Relaxed structures from a DFT study of the etch step (*Ge)3GeBr + H2O(g) → (*Ge)2GeBr(OH) + *GeH (H2O breaking the Ge-Ge back bond) on Ge(111), with one H on each top Ge atom

They can include metastable forms and reference structures, such as a clean host or a free molecule. Learned potentials proposed many of the starting structures, and made any amorphous part.

A slab (BrGe54H19O), relaxed in r2SCAN+rVV10 with the first 27 atoms held:
75
Lattice="11.9997 0 0 -5.9999 10.3921 0 0 0 27.5" pbc="T T F"
H 0 0 6
H 4 0 6
H 8 0 6
H -2 3.464 6
H 2 3.464 6
H 6 3.464 6
H -4 6.928 6
H 0 6.928 6
H 4 6.928 6
Ge 0 0 7.541
Ge 4 0 7.541
Ge 8 0 7.541
Ge -2 3.464 7.541
Ge 2 3.464 7.541
Ge 6 3.464 7.541
Ge -4 6.928 7.541
Ge 0 6.928 7.541
Ge 4 6.928 7.541
Ge 0 2.309 8.358
Ge 4 2.309 8.358
Ge 8 2.309 8.358
Ge -2 5.773 8.358
Ge 2 5.773 8.358
Ge 6 5.773 8.358
Ge -4 9.237 8.358
Ge 0 9.237 8.358
Ge 4 9.237 8.358
Ge 0.003 2.309 10.795
Ge 4.003 2.303 10.792
Ge 8.003 2.311 10.796
Ge -2 5.77 10.796
Ge 2.001 5.771 10.794
Ge 6.007 5.77 10.796
Ge -3.992 9.239 10.793
Ge -0.001 9.238 10.79
Ge 4.005 9.24 10.794
Ge 2.003 1.154 11.615
Ge 6.006 1.152 11.608
Ge 10.004 1.155 11.615
Ge 0.003 4.617 11.615
Ge 4.005 4.614 11.602
Ge 8.004 4.616 11.63
Ge -1.994 8.079 11.61
Ge 2.004 8.083 11.597
Ge 6.008 8.081 11.603
Ge 6.006 1.151 14.044
Ge 4.01 4.58 14.045
Ge -1.992 8.08 14.048
Ge 1.984 8.098 14.038
Ge 6.04 8.094 14.047
Ge 2.007 1.152 14.056
Ge 10.007 1.156 14.056
Ge 0.004 4.615 14.055
Ge 8.001 4.616 14.076
Ge 4.011 6.923 14.729
Ge 0.006 0.003 14.844
Ge 8.008 0.005 14.84
Ge -1.992 3.462 14.848
Ge 2.001 3.459 14.844
Ge 0.007 6.923 14.836
Ge -1.989 10.387 14.832
Ge 6.01 3.446 14.854
Ge -3.979 6.925 14.855
H 5.981 3.413 16.387
H -1.978 3.455 16.388
H 2.013 3.458 16.383
H 0.025 6.938 16.376
H -3.976 6.954 16.39
H -5.986 10.384 16.384
H -1.983 10.384 16.374
H 2.001 10.388 16.379
Br 3.973 6.939 17.111
H 6.035 5.587 17.833
O 6.836 5.114 18.093
H 7.113 5.551 18.903

A slab (BrGe54H19O), relaxed in r2SCAN+rVV10 with the first 27 atoms held:
75
Lattice="11.9997 0 0 -5.9999 10.3921 0 0 0 27.5" pbc="T T F"
H 0 0 6
H 4 0 6
H 8 0 6
H -2 3.464 6
H 2 3.464 6
H 6 3.464 6
H -4 6.928 6
H 0 6.928 6
H 4 6.928 6
Ge 0 0 7.541
Ge 4 0 7.541
Ge 8 0 7.541
Ge -2 3.464 7.541
Ge 2 3.464 7.541
Ge 6 3.464 7.541
Ge -4 6.928 7.541
Ge 0 6.928 7.541
Ge 4 6.928 7.541
Ge 0 2.309 8.358
Ge 4 2.309 8.358
Ge 8 2.309 8.358
Ge -2 5.773 8.358
Ge 2 5.773 8.358
Ge 6 5.773 8.358
Ge -4 9.237 8.358
Ge 0 9.237 8.358
Ge 4 9.237 8.358
Ge 0.002 2.311 10.796
Ge 4.001 2.302 10.793
Ge 8.002 2.308 10.795
Ge -1.995 5.77 10.796
Ge 1.998 5.769 10.795
Ge 6.004 5.769 10.794
Ge -3.995 9.237 10.791
Ge -0.004 9.239 10.792
Ge 4 9.239 10.794
Ge 2.001 1.151 11.611
Ge 6.004 1.153 11.615
Ge 10.004 1.154 11.616
Ge 0.004 4.616 11.629
Ge 4.003 4.613 11.603
Ge 8.005 4.616 11.615
Ge -1.999 8.079 11.611
Ge 2 8.082 11.602
Ge 6.004 8.081 11.603
Ge 2.004 1.151 14.049
Ge 4.002 4.579 14.046
Ge -1.996 8.08 14.048
Ge 1.97 8.095 14.045
Ge 6.029 8.093 14.047
Ge 6.003 1.151 14.055
Ge 10.004 1.155 14.056
Ge 0.009 4.619 14.075
Ge 8.009 4.614 14.055
Ge 3.999 6.921 14.731
Ge 0.005 0.003 14.844
Ge 8.007 0.003 14.844
Ge -1.992 3.461 14.848
Ge 6.014 3.458 14.843
Ge -3.988 6.92 14.843
Ge -1.997 10.387 14.834
Ge 2.002 3.449 14.855
Ge -0.007 6.927 14.857
H 2.03 3.434 16.39
H 6.011 3.454 16.383
H 9.998 3.453 16.388
H -3.988 6.928 16.382
H -0.011 6.963 16.391
H -5.986 10.387 16.383
H -1.996 10.384 16.375
H 2.003 10.385 16.384
Br 4.014 6.931 17.113
H 1.808 5.772 17.819
O 1.005 5.31 18.095
H 1.211 4.989 18.977

A slab (BrGe54H19O), relaxed in r2SCAN+rVV10 with the first 27 atoms held:
75
Lattice="11.9997 0 0 -5.9999 10.3921 0 0 0 27.5" pbc="T T F"
H 0 0 6
H 4 0 6
H 8 0 6
H -2 3.464 6
H 2 3.464 6
H 6 3.464 6
H -4 6.928 6
H 0 6.928 6
H 4 6.928 6
Ge 0 0 7.541
Ge 4 0 7.541
Ge 8 0 7.541
Ge -2 3.464 7.541
Ge 2 3.464 7.541
Ge 6 3.464 7.541
Ge -4 6.928 7.541
Ge 0 6.928 7.541
Ge 4 6.928 7.541
Ge 0 2.309 8.358
Ge 4 2.309 8.358
Ge 8 2.309 8.358
Ge -2 5.773 8.358
Ge 2 5.773 8.358
Ge 6 5.773 8.358
Ge -4 9.237 8.358
Ge 0 9.237 8.358
Ge 4 9.237 8.358
Ge 3.999 2.24 10.74
Ge -0.005 2.321 10.793
Ge 8.008 2.321 10.793
Ge -1.999 5.784 10.795
Ge 2.009 5.772 10.797
Ge 5.991 5.769 10.797
Ge -4.027 9.212 10.813
Ge 0.027 9.215 10.812
Ge 4.001 9.249 10.815
Ge 4.001 4.531 11.484
Ge 1.992 1.145 11.576
Ge 6.011 1.148 11.575
Ge 10.003 1.168 11.634
Ge 0.003 4.632 11.612
Ge 8.002 4.632 11.612
Ge -1.998 8.092 11.618
Ge 2.04 8.07 11.693
Ge 5.963 8.067 11.696
Ge 4.007 4.519 13.878
Ge 2.027 1.237 13.995
Ge 5.98 1.235 13.994
H 4.01 6.074 13.964
Ge 10.003 1.196 14.08
Ge -0.001 4.669 14.052
Ge 8.009 4.668 14.053
Ge -1.995 8.135 14.057
Ge 1.965 8.178 14.176
Ge 6.046 8.18 14.178
Ge 4.004 0.067 14.806
Ge 7.943 0.127 14.849
Ge -1.994 3.51 14.842
Ge 2.012 3.529 14.807
Ge 6 3.525 14.806
Ge 0.065 0.13 14.852
Ge -3.966 6.963 14.882
Ge -0.021 6.965 14.882
Ge 4.006 7.482 15.401
H 4.007 0.085 16.347
H 2.088 3.502 16.34
H 5.925 3.498 16.339
O 4.005 5.934 16.329
H 0.165 0.228 16.379
H 7.846 0.228 16.376
H -1.993 3.515 16.383
H -3.913 6.924 16.421
H -0.069 6.925 16.421
H 4.004 6.152 17.269
Br 4.001 8.827 17.4
